Calculated properties

CaTlBr3, sheet
functional: HISS
electron affinity: 2.4 eV

As4 B1 Ga2 In1 (R3m), (11-20) facet, 5.9 Å thick
functional: r²SCAN+D3(BJ)
electron affinity: 4.4 eV

PbSnS2, (10-10) film, about 8 Å thick ({211} on the underlying cubic axes), with Hg for the outermost Pb
functional: r2SCAN
electron affinity: 4.2 eV

Cs1 H1 Se1 (R3m), (11-20) facet, 8.4 Å thick
functional: LDA
electron affinity: 1.6 eV

Cl1 Sc1 Se1 (Pmmn), free-standing 2D crystal, 1-layer
functional: HISS
electron affinity: 4.1 eV

Nb2 Te3 (C2/m), (010) facet, 3.6 Å thick
functional: PBEsol
electron affinity: 4.5 eV

TlCu3S2 (C2/m), (100) surface, 13.3 Å film
functional: r2SCAN
electron affinity: 3.6 eV

Br3 Cd1 Tl1 (Pnma), (001) facet, 15.2 Å thick
functional: HSE06
electron affinity: 3.2 eV

ordered Rb0.5K1.5NaAs (P3m1), (11-20) facet, 10.6 Å thick
functional: HSE06
electron affinity: 2.4 eV

yttrium disulfide (YS2) (P2_1/c), (001) facet, 15.4 Å thick
functional: r2SCAN
electron affinity: 4.0 eV

dilead trioxide (Pb2O3) (P2_1/c), (001) facet, 14.4 Å thick
functional: r2SCAN
electron affinity: 4.4 eV

In1 S1 Sb1 (Cm), free-standing 2D crystal, 1-layer
functional: HSE12
remark: doubtful
electron affinity: 5.1 eV

Ba1 Cl1 N1 Sr1 (R3m), (11-20) facet, 11.8 Å thick
functional: r²SCAN+D4+SOC
electron affinity: 1.1 eV

ordered Sn0.5Ge0.5O2 (Pmmm), (100) facet, 7.6 Å thick
functional: HSE03
electron affinity: 5.6 eV

ordered Cd0.4Hg0.2Zn0.4Se (R3m), (11-20) facet, 6.3 Å thick
functional: r2SCAN
electron affinity: 4.1 eV

ordered Hf0.75Zr0.25S0.5Se1.5, point defect V_Se^{×} (site 6 of 6) in a sheet, simulation box of 36 atoms
functional: HSE06
electron affinity: 4.6 eV